When electrons in CsC4O3N2H4I (P-1) is calculated with r2SCAN+SOC (remark: The electrons are so heavy that they may hop rather than move in bands, which the calculation assumes), the Seebeck coefficient (1e+18 cm⁻³ doping, 300 K) is -694 uV/K, the Seebeck coefficient (1e+19 cm⁻³ doping, 300 K) is -496 uV/K, the Seebeck coefficient (1e+20 cm⁻³ doping, 300 K) is -297 uV/K and the Seebeck coefficient (1e+21 cm⁻³ doping, 300 K) is -91 uV/K.

When CPrRh3 (Pm-3m, cubic) is calculated with r²SCAN, the ρ(300 K) is 25.0 μΩ·cm.

We ran r²SCAN on CCdN2 (R-3m, rhombohedral) and found that its mh* (Fröhlich model) is 0.99 m_0 and its Fröhlich-model mass m* of conduction electrons is 0.66 m_0.

When n-type conduction in AuPrSn (P6_3mc, hexagonal) is calculated with HSE, the Seebeck coefficient (1e+18 cm⁻³ doping, 300 K) is -22 uV/K, the Seebeck coefficient (1e+19 cm⁻³ doping, 300 K) is -22 uV/K, the Seebeck coefficient (1e+20 cm⁻³ doping, 300 K) is -29 uV/K and the Seebeck coefficient (1e+21 cm⁻³ doping, 300 K) is -40 uV/K.